the gas-phase reaction H2O + Si(OCH3)(OSiH3)3 → Si(OH)(OSiH3)3 + CH3OH, second reactant: a molecular model of a methoxy group; surface modeled: silica
functional: transition-state theory with Eckart tunneling on ωB97M-V//ωB97X-D3(BJ)
remark: not checked against measurements
base-10 logarithm of the limiting high-pressure rate constant k∞ in cm³ molecule⁻¹ s⁻¹ at 100 °C: -54.5
base-10 logarithm of the limiting high-pressure rate constant k∞ in cm³ molecule⁻¹ s⁻¹ at 200 °C: -46.0
base-10 logarithm of the limiting high-pressure rate constant k∞ in cm³ molecule⁻¹ s⁻¹ at 300 °C: -40.4
base-10 logarithm of the limiting high-pressure rate constant k∞ in cm³ molecule⁻¹ s⁻¹ at 400 °C: -36.5

tetragonal WSi₂(112) slab with one atom of its terminating Si plane replaced by Ag
functional: r2SCAN+rVV10 on rescaled rev-vdW-DF2 geometries
remark: the same calculation in rev-vdW-DF2 missed its lab check on pure metals
E_sub (Ag replacing Si, solid Ag and Si as references): 0.70 eV
ΔE_seg (this site minus the equivalent site at 4.4 Å depth): -2.47 eV

ordered PbZr₀.₅Ti₀.₅O₃ [#160], P interstitial
functional: r2SCAN with HSE06 band edges
remark: a lower state may be missing; the host's gap is unsure
(3+/-) level relative to the valence band maximum: 2.85 eV
(3+/-) level's depth below the conduction band minimum: 1.03 eV

gas-phase reaction [GaMe2I]2 → 2 GaMe2I
functional: a collision-limit estimate on r2SCAN-D4//PBE0-D3(BJ)
remark: not checked against measurements
log10 of an upper bound on the high-pressure rate constant in s⁻¹ at 200 °C: 8.5
log10 of an upper bound on the high-pressure rate constant in s⁻¹ at 300 °C: 10.3
log10 of an upper bound on the high-pressure rate constant in s⁻¹ at 400 °C: 11.5

SiH₂Cl* → SiHCl* + H* on Mo(110)
functional: rev-vdW-DF2
remark: not checked against measurements
ΔrE for separately adsorbed species: -0.42 eV

polar orthorhombic (Pca21) HfO2 with uncompensated vacancies on 3.12% of the O sites, stress-free, Hf32O62 cell, single domain, axis 1 the long one and 3 along the polarization as counted from fluorite
functional: DFT (PBEsol)
remark: not checked against measurements
elastic constant C11: 386 GPa
elastic constant C22: 383 GPa
elastic constant C33: 357 GPa
elastic constant C23: 124 GPa
elastic constant C13: 116 GPa
elastic constant C12: 152 GPa

Ge (Fd-3m) with P on 1.85% of the Ge sites (8.1×10²⁰ cm⁻³), periodic array of neutral dopants, at the undoped r2SCAN lattice, no spin-orbit coupling, conduction band edge taken at L
functional: DFT (r2SCAN)
remark: not checked against measurements
cell volume times rms matrix element of the dopant potential between conduction states separated by 0.64 Å⁻¹ and lying 0.25 eV from the band edge: 65 eV Å³

gaseous PtO, name: platinum monoxide
functional: B2GP-PLYP-D3(BJ)//ωB97X-D3(BJ)
remark: not checked against measurements; includes a large, rough spin-orbit shift
EA_v: 2.08 eV
adiabatic electron affinity EA_ad: 2.04 eV
anion vertical detachment energy: 2.13 eV